- Ru7Ag3 [P-6m2], on the lattice of Ru7Rh3: PBEsol N(E) within ~0.2 eV of EF 0.647 states/eV per atom
- rhombohedral FeCdOS [R3m, No. 160], -1.5% uniaxial strain along [0001]: PBEsol mean transverse normal strain 0.758 %
- monoclinic Al3Y2BN6 [Cm, No. 8]: PBE calculated lowest direct band-gap energy E_dir 2.318 eV
- GeSb2S4, sheet: SCAN (remark: doubtful) EA 4.81 eV
- In2Ga5N7 [I-4m2], +1.6% biaxial strain in the (001) plane: GFN1-xTB (tight binding) total energy per atom referenced to zero strain 2.834 meV atom⁻¹, average of the two in-plane principal stresses (tension taken as positive) 1.984 GPa
- tetragonal Ga3Y2N5 [I4/mmm, No. 139]: PBE formation energy per atom -0.63 eV/atom
- tetragonal Sn2CdCa [P4/mmm, No. 123]: PET-OMat-S (machine-learned potential) lowest zone-center optical phonon frequency (negative if imaginary) 47.67 cm⁻¹
- triclinic AlGaIn2P4 [P1, No. 1], P1 order with 50% unlike pairs: r2SCAN (remark: doubtful: it includes the strain energy of another functional's geometry) energy relative to the Cm ordering with 46% unlike pairs -8.983 meV atom⁻¹
- cubic Zr3HfBa4O12 [Im-3m, No. 229]: MACE-MPA-0 (machine-learned potential) lowest zone-center optical phonon frequency (negative if imaginary) 75.70 cm⁻¹
- LaAs [F-43m]: PBEsol bulk modulus B0 45 GPa [measured: LaAs (Fm-3m): bulk modulus = 92 GPa]
- SnGeSe2, sheet, +2% uniaxial strain along a shortest lattice vector: PBE lateral strain ε_lat (in-plane) -1.741 %
- rhombohedral Nb3Zr2N5 [R-3m, No. 166], on the lattice of Ti2Nb3N5: r2SCAN N(E) within ~0.2 eV of EF 0.373 states/eV per atom